Simulation summary

With ωB97X-D3(BJ), we obtain for the transition structure for Mo(BCl2O)Cl5 formation by gas-phase addition of BCl3 to MoOCl4 (step 2 of 2 on the singlet surface) a B–Cl separation for the bond that undergoes scission in the reaction of 2.46 angstrom, a bond order (Mayer) of the B–Cl bond broken on going from reactants to products of 0.26, a r_Mo–Cl (bond formed during the reaction) of 2.42 angstrom, a Mayer bond order (MBO) of the Mo–Cl bond created during the reaction of 0.92, a r_B–O (bond formed during the reaction) of 1.42 angstrom and a Mayer bond order (MBO) of the B–O bond created during the reaction of 0.95.
With RPBE//r²SCAN+rVV10, we obtain for the reaction SiH2Cl2(g) → SiH2Cl* + Cl* (dissociative adsorption; the two halves go to the two atoms of one dimer) at whichever two nearby dimer atoms give the lowest path (bare Si and bare Si) on clean Ge(001)-2×1, with its top layer of Si (2.56 nm² cell) (remark: not checked against measurements) an adsorption energy before reaction (negative if bound) of 0.16 eV, a reaction energy with the separated reactants as the zero of energy, to the product of -1.52 eV and an energy change from the separated reactants to the product, at the best site located of -1.51 eV.
Calculations on gaseous IrMe(CO)2 (name: dicarbonyl(methyl)iridium) with ωB97M-V without VV10//ωB97X-D3(BJ) (remark: not checked against measurements) yield a mean electronic polarisability at zero frequency of 12.3 Å³.
Calculations on H-adsorbed wurtzite ZnO(10-10) (8.9 atoms/nm², initially bare) (surface unit cell of 1.34 nm²) with r²SCAN+rVV10 yield a number of severed backbonds in the slab cell of 0.0.